Computed values

* trigonal Ga3 In1 S1 Se3 (P3m1, #156), Hg_{In} defect, 1 in 4: rev-vdW-DF2 (remark: doubtful: it includes the strain energy of another functional's geometry) ΔE_sub 1.3 eV
* monoclinic O4 Ti1 Zr1 (C2/m, #12), Sb_{Ti} defect, 1 in 6: DFT (PBEsol) ΔE_sub 6.1 eV
* rhombohedral Bi2 Ge1 Te4 (R-3m, #166), I_{Te} defect (3-fold site), 1 in 16: rev-vdW-DF2 ΔE_sub 0.0 eV
* orthorhombic Ge1 O4 Sn1 (Cmmm, #65), Al_{Ge} defect, 1 in 4: DFT (PBE) (remark: doubtful: it includes the strain energy of another functional's geometry) ΔE_sub -2.3 eV
* hexagonal Ga2 S1 Se1 (P-6m2, #187), As_{Se} defect, 1 in 8: PET-OMat-S+D3(BJ) (machine-learned potential) ΔE_sub 1.5 eV
* monoclinic C2 Ge5 Si5 (Pm, #6), Sb_{Ge} defect (site 2 of 5), 1 in 20: r2SCAN meta-GGA (remark: doubtful) ΔE_sub 0.7 eV
* cubic Al1 Li2 Pd1 (F-43m, #216), Ge_{Al} defect, 1 in 8: DFT (PBE) (remark: doubtful) ΔE_sub -0.2 eV
* tetragonal Al1 B1 N2 (P-4m2, #115), Pb_{Al} defect, 1 in 8: SevenNet-l3i5 (machine-learned potential) ΔE_sub 7.7 eV
* orthorhombic Si4 Ta1 Ti2 V1 (Pmm2, #25), Pb_{V} defect, 1 in 4: DFT (PBE) ΔE_sub 2.9 eV
* rhombohedral C1 N1 Ti2 (R-3m, #166), B_{C} defect, 1 in 7: DFT-LDA ΔE_sub 1.0 eV
* trigonal Al10 Mo1 W1 (P312, #149), Zn_{Al} defect (site 2 of 5), 1 in 30: r2SCAN meta-GGA ΔE_sub 0.6 eV
* monoclinic Al6 Ti1 W1 (C2/m, #12), Cd_{Al} defect (next to 8 Al, 2 Ti and 2 W), 1 in 18: DFT (PBEsol) ΔE_sub 1.0 eV